{"compound": "Ba2ZnCd3O6", "space_group": "C2", "method": "HISS+SOC", "remark": "doubtful: it includes the strain energy of another functional's geometry", "alloy formation enthalpy from the Immm parent compounds BaZn2O3 and BaCd2O3 [meV/atom]": 15.78}
{"compound": "Ca4Nb2O9", "space_group": "P63/m", "method": "r2SCAN+D3(BJ)", "cell volume per atom [Å^3/atom]": 14}